Calculated properties

Ga8CoTb2 in #123 was studied in PBEsol (remark: 4f moments left out), where its magnetic moment equals 0.00 μB per atom.
Within r²SCAN, PdSmGe in #62 (remark: 4f moments left out) is found to have a magnetic moment of 0.00 μB per atom.
In3Sr2 in #43 was studied in r²SCAN, where its magnetic moment equals 0.00 μB per atom.
γ-Ti3O5 was studied in r2SCAN+DMFT at 600 K with no U on the anions, paramagnetic, where its lowest plasmon energy ħω_p from DMFT (highest-conductivity or averaged polarization) equals 1.71 eV.